Computed values

PbRuLaSi (space group P21/m, #11) / DFT-r2SCAN / electronic density of states near the Fermi level (within about 0.2 eV): 0.382 states/eV per atom / arithmetic mean of the Voigt and Reuss shear moduli: 49.24 GPa / Hill-averaged Young's modulus: 126.3 GPa / polycrystalline Poisson's ratio ν (Hill average): 0.283 / isotropic aggregate VP: 4.301 km s⁻¹ / vt (polycrystal): 2.367 km s⁻¹
TaSi3CGe3 (space group P3m1, #156) / SCAN+rVV10 / electronic density of states near the Fermi level (within about 0.2 eV): 0.260 states/eV per atom
SnGe3C6 (space group I-4m2, #119) / MS1 / electronic density of states near the Fermi level (within about 0.2 eV): 0.020 states/eV per atom
Be2Ag4SiGeTe8 (space group Amm2) / DFT-r2SCAN / a: 8.357 Å / b-axis lattice constant: 8.352 Å / lattice parameter c: 13.08 Å / crystallographic density Dx: 5.713 g/cm³ / average distance from each atom to its closest neighbor: 2.576 Å
SnHf2SSe5 (space group Cm) / optB88-vdW (remark: doubtful: it includes the strain energy of another functional's geometry) / ΔEf: -1.1 eV/atom
ReW8 (space group I4/mmm, #139) / DFT-r2SCAN / bulk elastic modulus: 328 GPa
AsS2 (space group C2/m, #12) / MACE-MPA-0+D3(BJ) (machine-learned potential) / atomic volume: 21 Å³ per atom
Y2H2BrI3 (space group P-6m2), P3m1 order with 15% unlike pairs / GLLB-SC / calculated band gap Eg: 4.9 eV
In2PBi (space group I-42d, #122) / DFT-HSE06 / calculated band gap Eg: 0.0 eV
TiMgTe2 (space group P63/mmc, #194), constrained to the MgZrTe2 lattice / DFT-r2SCAN / arithmetic mean of the Voigt and Reuss shear moduli: 31.61 GPa / Hill-averaged Young's modulus: 78.47 GPa / c11: 86.06 GPa / c12: 26.36 GPa / c13: 31.53 GPa / c33: 107.4 GPa
InSbO2 (space group R-3m, #166) / SevenNet-l3i5 (machine-learned potential) / atomic volume: 16 Å³ per atom
Pt10GaTiP2 (space group I4/mmm, #139) / DFT-r2SCAN / crystallographic density Dx: 16.66 g/cm³ / average distance from each atom to its closest neighbor: 2.539 Å / a: 5.563 Å / lattice parameter c: 13.72 Å / average distance from the Ga site to its 12 nearest neighbors: 2.796 Å